Formula, Space group, Functional, Electronic DOS at the Fermi energy [per eV per atom]
BaAu4Ga4, P42/nmc, r²SCAN, 0.40
barium indium germanide (BaIn3Ge2), C2/m, r²SCAN, 0.28
6R-S2Ta, R3m, r2SCAN+rVV10, 0.54
La-Pd-Ag-Sn compound LaPdAgSn2, P4/nmm, r²SCAN, 0.36
Rh2PdZn9, P4/mmm, r²SCAN, 0.35
BHf5N4, I4/m, r²SCAN, 0.23
La-Ni-Pt compound La6NiPt2, P21/c, r²SCAN, 0.92
Ti-Nb-Ru compound Ti2NbRu3, P4/mmm, r²SCAN, 0.48
ytterbium nickel phosphide (Yb2Ni12P7), P-6, r²SCAN, 0.76
calcium gold tin germanide (Ca3Au7Sn2Ge2), Imm2, r²SCAN, 0.34
Hf-Pt-Sn compound HfPt12Sn3, P4/mmm, r²SCAN, 0.26
MgPd2Zn2, P4/mbm, r²SCAN, 0.32